DFT results

Calculations on the reaction Ir(cod)(Cp)* → Ir(cyclo[CCH2CH2CHCHCH2CH2CH])(Cp)* + H* on Ir(111) precovered with 5.6 NH per nm² (1.61 nm² cell, cod: 1,5-cyclooctadiene) with harmonic transition-state theory on rev-vdW-DF2 (remark: this method missed its lab check on clean surfaces' barriers; the layer has a lower arrangement that the search missed; the layer rearranges into a higher form than its reference, and a lower one may exist; the search may have missed a lower arrangement of the layer; may be too fast, as any rise to the separated fragments isn't counted) yield a 200 °C forward rate constant, log10(k/s⁻¹) of 0.1, a 300 °C forward rate constant, log10(k/s⁻¹) of 2.3, a 400 °C forward rate constant, log10(k/s⁻¹) of 3.9 and a decadic logarithm of the reactive sticking coefficient at 300 °C in the absence of blocking by the layer of -7.0.